fluorinated wurtzite ZnO(10-10) with 11.9 F/nm², top Zn atom (originally bonded to 4 F and 1 O) carrying 1 Me2amd (the surface has 1 F fewer; Me2amd = N,N'-dimethylacetamidinate), 1.34 nm² cell / r2SCAN+rVV10 (remark: the surface is metastable, as it has a lower form) / atoms-in-molecules (AIM) Bader charge of Zn 1.37 e / total Bader charge on the ligands -0.44 e / Zn atom outward displacement 0.06 Å / shortest zinc–surface bond length 1.99 Å / remaining back-bond count of the Zn atom to the surface 4